compound & symmetry & case & method & density of states within about 0.4 eV of the Fermi energy [states/eV per atom] \\
\hline
Pt9CuSn2 intermetallic & P4/mmm, no. 123 & Au incorporated on the Pt sublattice (AuPt) (site 4 of 4), 1/18 substitution & r2SCAN-L & 0.716 \\